We ran DFT (r2SCAN) on the Hf_Y defect in yttrium aluminum garnet (YAG) and found that its distance from the Hf atom to its nearest neighbour, O (charge +1) is 2.17 Å and its displacement of the Hf atom from the lattice site (charge +1) is 0.00 Å.
We ran DD-RSH-CAM on the Hf_Zr defect in monoclinic zirconium dioxide (remark: this charge state isn't settled) and found that its distance from the Hf atom to its nearest neighbour, O (charge +2) is 2.05 Å, its displacement of the Hf atom from the lattice site (charge +2) is 0.23 Å, its distance from the Hf atom to its nearest neighbour, O (charge 0) is 2.05 Å and its displacement of the Hf atom from the lattice site (charge 0) is 0.00 Å.
We ran hybrid DFT (HSE06) on the Hf_Mg defect in magnesium aluminate spinel (Fd-3m) and found that its distance from the Hf atom to its nearest neighbour, O (charge +2) is 1.94 Å, its displacement of the Hf atom from the lattice site (charge +2) is 0.00 Å, its distance from the Hf atom to its nearest neighbour, O (charge +1) is 1.94 Å, its displacement of the Hf atom from the lattice site (charge +1) is 0.22 Å, its distance from the Hf atom to its nearest neighbour, O (charge 0) is 1.92 Å and its displacement of the Hf atom from the lattice site (charge 0) is 0.32 Å.
When the Hf_Ba defect in rhombohedral BTO is calculated with DFT (r2SCAN), the distance from the Hf atom to its nearest neighbour, O (charge +2) is 2.02 Å and the displacement of the Hf atom from the lattice site (charge +2) is 0.86 Å.